Sc8Cu2Ga [C2/m] / DFT-r2SCAN / normalized volume derivative of the magnetic moment, (V/M)(dM/dV): 2.18 / bulk modulus B: 66.6 GPa
Ni3(PO4)2 [P-1] / r2SCAN+U / normalized volume derivative of the magnetic moment, (V/M)(dM/dV): 0.07 / bulk modulus B: 92.3 GPa
Pr8CoGa3 [P63mc] / DFT-r2SCAN (remark: 4f moments left out) / normalized volume derivative of the magnetic moment, (V/M)(dM/dV): 3.09 / bulk modulus B: 41.5 GPa
Gd7RuI12 [R-3] / r2SCAN+rVV10 / normalized volume derivative of the magnetic moment, (V/M)(dM/dV): 0.02 / bulk modulus B: 23.4 GPa